Q: What does r²SCAN+rVV10 give for butanal adsorbed on β-Si3N4(0001) slab carrying 6.0 OH and 6.0 NH surface groups per nm² (1.50 nm² cell) (remark: the slab has a lower form)?
A: The Δμz of the cell on adsorption, with z along the outward normal and positive meaning positive end outward is 0.79 e Å, the zero-point energy (ZPE) contribution to the adsorption energy is 0.04 eV and the ΔS_ads (harmonic, 250 °C, 1 bar) is -163 J/(mol K).

Q: What does HISS give for V_O with 2 Al replacing 2 adjacent Hf near the a-HfO2/a-In2O3 interface (0.0 Å into the amorphous HfO2 from interface 1) (remark: one site in one model; shallow levels aren't counted; the defect moves or rebonds away from this site; a nearby site is lower; a lower state of another sort isn't counted)?
A: The thermodynamically stable charge state with EF at the valence band maximum of amorphous In2O3 is 2 e and the stable defect charge for the Fermi level at the bottom of the conduction band of amorphous In2O3 is 0.00 e.

Task: estimate the optB88-vdW//rev-vdW-DF2 result for the reaction Ni(tmeda)Cl2* + H* → Ni(tmeda)Cl* + HCl* on Ni/Si-terminated NiSi(111) (tmeda: tetramethylethylenediamine) (remark: the same calculation in rev-vdW-DF2 missed its lab check; only an estimate, as no saddle converged; further bonds break past the saddle).
Answer: ETS − EIS, with the reactants adsorbed separately as the initial state 1.19 eV

Q: What does B2GP-PLYP-D3(BJ)//ωB97X-D3(BJ) give for the gas-phase DEA channel CoCl2(AsH3) + e⁻ → CoCl2⁻ + AsH3 (remark: not checked against measurements; spin-contaminated)?
A: The 0 K thermochemical threshold energy is -2.13 eV.

Task: estimate the DD-PBE0 result for the F-for-O substitution in amorphous In-Ga oxide with 2 In to every 1 Ga (at an O site originally bonded to Ga at 1.86 Å, Ga at 1.94 Å, In at 2.26 Å) (remark: a learned potential made the glass; not checked against measurements; one site in one model; includes a lasting rearrangement of the glass).
Answer: (+/-) transition level below the conduction band -0.88 eV

Q: What does r²SCAN+rVV10 give for OH adsorbate on a clean TiO2(101) substrate (anatase phase) (coverage 0.86 per nm², intact)?
A: The shortest O_ads–Ti_surf bond distance is 2.10 Å and the largest O-H bond length change upon adsorption is -0.001 Å.

Q: What does CCSD(T)//ωB97X-D3(BJ) give for the vapor-phase oxidative addition (OA) step RhCl3 + HI → RhHCl3I (remark: the same calculation in ωB97M-V missed its lab check on transition metals' reaction enthalpies; a ground state's spin is unsure; a species has a lower, rearranged form)?
A: The ΔrH(298 K) is -29.1 kJ/mol.

Task: estimate the RPBE result for Ni-site Ag at the [1-10] symmetric tilt Σ3 (112) grain boundary in CsCl-type NiAl (one solute atom per 0.80 nm²) (remark: not checked against measurements).
Answer: energy change on moving the solute from a substitutional site in bulk NiAl to the most stable segregation site -0.30 eV

Q: What does r²SCAN+rVV10//rev-vdW-DF2 give for solid Cu(C5H2F7N2)2 (C5H2F7N2 has SMILES N=C(C(F)=C([NH-])C(F)(F)F)C(F)(F)F) (molecular crystal, space group P21/c, 2 formula units per primitive cell) (remark: the same calculation in rev-vdW-DF2 missed its lab check on differences between like compounds; melting and decomposition are ignored)?
A: The log10 of the vapor pressure in Pa at 25 °C is -8.7, the log10 of the vapor pressure in Pa at 50 °C is -6.5, the log10 of the vapor pressure in Pa at 100 °C is -3.2, the log10 of the vapor pressure in Pa at 150 °C is -0.6 and the sublimation temperature T_sub at a vapour pressure of 1 mmHg is 496 K.

Q: What does HSE06 on r²SCAN geometries give for an In atom (bonded to 5 O at 2.10 to 2.29 Å) in amorphous indium gallium oxide with an atomic In:Ga ratio of 1:2 (defect-free, quenched sample 2) (remark: such values missed their lab check, which had only other elements; a learned potential made the glass)?
A: The ¹¹⁵In NQCC (C_Q) is 288 MHz.

Q: What does B3LYP-D4/C-PCM with 12 explicit outer waters give for the [Ir(NH3)(H2O)5]⁴⁺ ion in water (octahedral, doublet)?
A: The average Ir–NH3 bond length is 2.068 Å, the average iridium–water bond length is 2.008 Å, the total number of HBs donated to the outer solvating waters is 12 and the H-bond count with outer waters (solute as acceptor) is 0.00.

Task: estimate the HSE06 on r²SCAN geometries result for a Ga atom (bonded to 4 O; 3.78 Å from the defect) at interstitial H (charge -1; as H on metal; nearest metals Zn at 1.7 Å, Ga at 1.7 Å, Zn at 2.3 Å, Zn at 2.7 Å and Ga at 3.1 Å) in amorphous In-Ga-Zn-O (In:Ga:Zn = 4:1:1) (remark: such values missed their lab check; a learned potential made the glass; usually not the lowest form at this charge).
Answer: ⁷¹Ga C_Q 19.8 MHz

Task: estimate the rev-vdW-DF2 result for an ordered monolayer of the phosphonic acid C8H19O3P (R-PO(OH)2 → RPO3H* + ½ H2, R = octyl) on (111) face of bare gold (4.58 molecules per nm², 1 per cell) (remark: this kind of calculation missed its lab check; without the herringbone reconstruction).
Answer: monolayer thickness (top atom of the uncoated surface to top atom of the molecules, excluding H) 11.3 Å

Q: What does optB88-vdW//PBE0-D3(BJ) give for the gas-phase reaction CH3CH(OH)CH2NCH2 → CH3CHCHNCH2 + H2O (remark: the same calculation in ωB97M-V missed its lab check on main-group barriers)?
A: The activation enthalpy at 298 K (one step) is 221.1 kJ/mol.

Q: What does r²SCAN on r²SCAN+rVV10 geometries give for an O atom (bonded to 3 Cu of the surface) of reacted O3 (split into O2 (on Cu) and O (on Cu)) on clean (111) surface of copper (coverage 1.14 per nm²) (remark: other products may be lower)?
A: The Bader charge on O in the ground state is -0.95 e, the Bader charge on core-ionised O, counting the hole's positive charge is -0.71 e and the extra electrons in the adsorbate's Bader volumes with the core hole relative to the ground state (overestimate of charge transfer) is 0.78.

Q: What does PBE0-D3(BJ)//ωB97X-D3(BJ) give for the gas-phase dissociation n-C3F7 → C3F6 + F (parent molecule: heptafluoropropyl radical) (remark: not checked against measurements)?
A: The bond dissociation energy (BDE) at 0 K is 2.55 eV.

Q: What does r2SCAN give for a Zn atom (bonded to 3 O; to 4 O without the defect; 3.59 Å from the defect) at an O vacancy holding two H (charge +2; as one H on metal and a hydroxyl; the missing O was bonded to 2 In and 1 Ga; nearest metals Ga at 1.9 Å, In at 2.1 Å, In at 2.2 Å, Ga at 3.2 Å and Ga at 3.2 Å) in amorphous In-Ga-Zn oxide (In:Ga:Zn = 1:3:2) (remark: such values missed their lab check; a learned potential made the glass)?
A: The ⁶⁷Zn quadrupole coupling constant (C_Q) is 50.2 MHz and the quadrupolar asymmetry parameter ηQ is 0.40.

Task: estimate the rev-vdW-DF2 result for cyclo[C(CH2CH3)CH2CH2CH2CH2](ads) → cyclo[C(CH2CH3)CH2CH2CH2CH](ads) + H(ads) on the mixed Ru/Si-terminated (110) surface of CsCl-structured RuSi (remark: not checked against measurements).
Answer: reaction energy for separately adsorbed reactants and products -0.10 eV

Q: What does r2SCAN give for an In atom (bonded to 5 O; 2.58 Å from the defect) at interstitial H (charge +1; as a hydroxyl; nearest metals Ga at 2.4 Å, In at 2.6 Å, In at 2.6 Å, Zn at 2.7 Å and In at 2.8 Å) in amorphous In-Ga-Zn-O (In:Ga:Zn = 3:1:2) (remark: such values missed their lab check, which had only other elements; a learned potential made the glass; the sign means little, as η is near 1)?
A: The ¹¹⁵In NQCC (C_Q) is 165 MHz and the quadrupolar asymmetry parameter ηQ is 0.99.

Task: estimate the HSE06 ΔSCF on r²SCAN geometries result for a missing N atom complexed with an O atom occupying a N lattice site (VN–ON) in cubic boron nitride (BN) in F-43m, No. 216 (charge 0, atom: N with 4 B at 1.51 to 1.56 Å, 4.7 Å from the defect) (remark: such values missed their lab check).
Answer: ΔBE(N 1s) vs. defect-free bulk -0.47 eV

Task: estimate the ωB97M-V/SMD//B3LYP-D4 with no outer waters and a literature proton hydration energy result for the aqueous equilibrium [Ga(C6H5N3)(H2O)5]³⁺ ⇌ [Ga(C6H5N3)(OH)(H2O)4]²⁺ + H⁺ (ligand, in any protonation state: benzotriazole) (remark: this method missed its lab check; the method's mean absolute error on like measurements is 4.1 log units).
Answer: acid dissociation constant (pKa) at 25 °C -4.3 and ΔrG° at 25 °C -24.3 kJ/mol

Task: estimate the HSE06 result for a Si atom (bonded to 1 O at 1.65 Å, 1 Br at 2.24 Å and 2 Si at 2.29 to 2.31 Å; bonded to the added Br; 0.8 Å into the Si from the Si/SiO2 interface at the channel's upper face) at a Si dangling bond (backed by two Si and one O) with added Br (charge 0; 0.2 Å into the Si from the Si/SiO2 interface at the channel's upper face) in a stack of HfO2 on SiO2/Si(001) (remark: one small model of the interface).
Answer: ground-state intrinsic atomic orbital charge q_IAO of Si 0.76 e

Q: What does r²SCAN+rVV10//rev-vdW-DF2 give for CHC(C)O* → CC(C)O* + H* on Mo(321) (remark: not checked against measurements)?
A: The reaction energy for separately adsorbed reactants and products is -0.07 eV.

Q: What does ωB97M-V//r²SCAN+rVV10 give for the reaction Al* + 3 F* + Zn(C2H5)2(g) → Al vacancy + AlF2(C2H5)(g) + ZnF(C2H5)(g) at a top Al atom (originally bonded to 3 F and 3 O) on fluorinated α-Al2O3 (0001) surface with an F coverage of 10.2 nm⁻² (in a rebuilt form of the surface, 1.37 nm² cell) (remark: r2SCAN+rVV10 missed its lab check on which materials etch; the starting site has a lower form; the surface has many rebuilt forms, and lower ones may exist)?
A: The ΔE_overall per atom removed is 5.11 eV.